* GaAlS3 in Cc, +1.5% biaxial strain in the (001) plane, other dimensions held: r2SCAN mean nearest-neighbor separation 2.236 Å, smallest first-neighbour distance of aluminum 2.187 Å, maximum distance from Al to its first-shell neighbors 2.311 Å
* VSnS4, sheet, +1% biaxial strain in its plane: PBEsol mean nearest-neighbor separation 2.401 Å, vertical distance between the top and bottom atoms 2.831 Å, smallest first-neighbour distance of vanadium 2.358 Å, maximum distance from V to its first-shell neighbors 2.387 Å
* fluorite-type CoSi₂ in No. 225, +1% biaxial strain in (001), no Poisson relaxation: PBEsol mean nearest-neighbor separation 2.322 Å, smallest first-neighbour distance of cobalt 2.322 Å, maximum distance from Co to its first-shell neighbors 2.322 Å
* SnGe₃Si₂N₈ in No. 6, +3% biaxial strain in (001), no Poisson relaxation: PBEsol mean nearest-neighbor separation 1.827 Å, smallest first-neighbour distance of nitrogen 1.722 Å, maximum distance from N to its first-shell neighbors 2.039 Å
* Pb₆S₃Se₂Te in No. 10, uniaxial strain ∥ [100]: -3%, transverse dimensions constant: PBEsol mean nearest-neighbor separation 2.958 Å, smallest first-neighbour distance of sulfur 2.953 Å, maximum distance from S to its first-shell neighbors 3.022 Å
* Al₂NP in No. 156, +1.5% biaxial strain in (0001), no Poisson relaxation: PBE mean nearest-neighbor separation 2.056 Å, smallest first-neighbour distance of nitrogen 1.920 Å, maximum distance from N to its first-shell neighbors 2.104 Å
* Ru5Cu2Al7 in P4/mmm, +2.4% biaxial strain in the (001) plane, other dimensions held: r2SCAN mean nearest-neighbor separation 2.593 Å, smallest first-neighbour distance of ruthenium 2.539 Å, maximum distance from Ru to its first-shell neighbors 3.094 Å
* W3VS5Se3 in P3m1, +3% biaxial strain in the (0001) plane, other dimensions held: rev-vdW-DF2 mean nearest-neighbor separation 2.467 Å, smallest first-neighbour distance of vanadium 2.366 Å, maximum distance from V to its first-shell neighbors 2.522 Å
* Sc4GaN5 in R3m, on the lattice of In4GaN5: PBEsol mean nearest-neighbor separation 2.097 Å, average of the 4 shortest interatomic distances from the Sc site 2.133 Å
* SiO2 in P6422, -3.6% biaxial strain in the (11-20) plane, other dimensions held: PBEsol mean nearest-neighbor separation 1.589 Å, smallest first-neighbour distance of oxygen 1.588 Å, maximum distance from O to its first-shell neighbors 1.593 Å
* Cd₅ZnS₃Se₃ in No. 156, +1% biaxial strain in (0001), no Poisson relaxation: r2SCAN mean nearest-neighbor separation 2.546 Å, smallest first-neighbour distance of cadmium 2.553 Å, maximum distance from Cd to its first-shell neighbors 2.670 Å
* Mg₃Pd₃As₄ in No. 160, at the lattice parameters of Mg₃Ni₃As₄: PBEsol mean nearest-neighbor separation 2.559 Å, average of the 4 shortest interatomic distances from the Pd site 2.595 Å
* Hg2AsBr in R3m, on the lattice of Hg2AsCl: PBEsol mean nearest-neighbor separation 2.622 Å, average of the 4 shortest interatomic distances from the Br site 2.932 Å
* HgMn₂SSe₂ in No. 44, at the lattice parameters of HgZn₂SSe₂: PBE mean nearest-neighbor separation 2.472 Å, average of the 4 shortest interatomic distances from the Mn site 2.479 Å
* Cd₅SeTe₄ in No. 82, uniaxial strain ∥ [110]: +4.5%, transverse dimensions constant: PBEsol mean nearest-neighbor separation 2.757 Å, smallest first-neighbour distance of tellurium 2.824 Å, maximum distance from Te to its first-shell neighbors 2.857 Å
* SnGeTe₂ in No. 166, +3.6% biaxial strain in (0001), no Poisson relaxation: PBEsol mean nearest-neighbor separation 3.087 Å, smallest first-neighbour distance of tin 3.196 Å, maximum distance from Sn to its first-shell neighbors 3.198 Å
* Fe₃SnGe in No. 160, -2.25% biaxial strain in (0001), no Poisson relaxation: PBE mean nearest-neighbor separation 2.517 Å, smallest first-neighbour distance of tin 2.546 Å, maximum distance from Sn to its first-shell neighbors 2.784 Å
* BaSrTi₂O₆ in No. 225, [110], [001] shear strain component = +3%: PBE mean nearest-neighbor separation 2.152 Å, smallest first-neighbour distance of barium 2.788 Å, maximum distance from Ba to its first-shell neighbors 2.848 Å
* Hf₄Al₂CN in No. 164, +1.5% biaxial strain in (0001), no Poisson relaxation: PBEsol mean nearest-neighbor separation 2.427 Å, smallest first-neighbour distance of aluminum 2.966 Å, maximum distance from Al to its first-shell neighbors 3.252 Å
* WMo₂VS₈ in No. 44, [001], [010] shear strain component = +0.75%: r2SCAN+D3(BJ) mean nearest-neighbor separation 2.378 Å, smallest first-neighbour distance of tungsten 2.376 Å, maximum distance from W to its first-shell neighbors 2.395 Å
* SnSiO₄ in No. 30, [001], [010] shear strain component = +3.38%: PBE mean nearest-neighbor separation 1.769 Å, smallest first-neighbour distance of tin 2.031 Å, maximum distance from Sn to its first-shell neighbors 2.157 Å
* Ge2Sb2S5 in Cm, +2% biaxial strain in the (001) plane, other dimensions held: r2SCAN mean nearest-neighbor separation 2.449 Å, smallest first-neighbour distance of sulfur 2.333 Å, maximum distance from S to its first-shell neighbors 3.440 Å
* TaNb4N5 in P-6m2, +2% uniaxial strain along [11-20], other dimensions held: r2SCAN mean nearest-neighbor separation 2.230 Å, smallest first-neighbour distance of tantalum 2.226 Å, maximum distance from Ta to its first-shell neighbors 2.243 Å
* MoTe₂, 2D sheet, +1.6% in-plane biaxial strain: PBEsol mean nearest-neighbor separation 2.718 Å, vertical distance between the top and bottom atoms 4.062 Å, smallest first-neighbour distance of molybdenum 2.677 Å, maximum distance from Mo to its first-shell neighbors 2.908 Å
* BaCaMg2O4 in P4/mmm, on the lattice of BaCaCd2O4: PBE mean nearest-neighbor separation 2.347 Å, average of the 4 shortest interatomic distances from the Mg site 2.196 Å
* PdAu₃Sn₂ in No. 12, +1.5% biaxial strain in (001), no Poisson relaxation: PBE mean nearest-neighbor separation 2.804 Å, smallest first-neighbour distance of palladium 2.800 Å, maximum distance from Pd to its first-shell neighbors 3.521 Å
* TaNbW₂Se₈ in No. 25, -3.6% biaxial strain in (010), no Poisson relaxation: r2SCAN+D3(BJ) mean nearest-neighbor separation 2.533 Å, smallest first-neighbour distance of tantalum 2.540 Å, maximum distance from Ta to its first-shell neighbors 2.552 Å
* As₂Te₃, 2D sheet, +0.8% in-plane biaxial strain: PBEsol mean nearest-neighbor separation 2.718 Å, vertical distance between the top and bottom atoms 5.954 Å, smallest first-neighbour distance of tellurium 2.637 Å, maximum distance from Te to its first-shell neighbors 3.210 Å
* Pb₂SnZr₃O₉ in No. 164, at the lattice parameters of Pb₂SnTi₃O₉: r2SCAN mean nearest-neighbor separation 2.122 Å, average of the 6 shortest interatomic distances from the Zr site 1.964 Å
* EuCo2Si2 in I4/mmm, -3% biaxial strain in the (001) plane, other dimensions held: PBE mean nearest-neighbor separation 2.393 Å, smallest first-neighbour distance of silicon 2.243 Å, maximum distance from Si to its first-shell neighbors 2.243 Å
* stannite Cu₂HgSnSe₄ in No. 121, [001], [110] shear strain component = +2.25%: PBE mean nearest-neighbor separation 2.499 Å, smallest first-neighbour distance of mercury 2.720 Å, maximum distance from Hg to its first-shell neighbors 2.722 Å
* LuVMo2 in P2/m, on the lattice of ScVMo2: PBEsol mean nearest-neighbor separation 2.640 Å, average of the 14 shortest interatomic distances from the Lu site 2.932 Å